Calculated properties

ScSn2 [#141]
functional: r²SCAN
enthalpy of formation: -0.47 eV atom⁻¹